Calculated properties

Formula, System, Functional, Remark, "Infrared intensity (per cell, summed over both in-plane directions) [km/mol]"
α-cristobalite SiO2(101) slab bearing 4.9 single silanols (≡Si-OH) per square nanometer of surface, "band of the rock of NH2 bonded to Hf (mixed with the Hf-N stretch of NH2 bonded to Hf; 2 modes per cell) at the reacting site after the step O-HfBr3* + NH3 → O-HfBr2(NH2)* + HBr (earlier: HfBr4 binds at O-H and loses Br as HBr), lateral cell size 1.6 nm²", DFT-PBEsol, "not checked against measurements; another conformer than in r2SCAN+rVV10; the product may have lower forms; less sure, as it couples to atoms that were held; rough, from few k-points", 70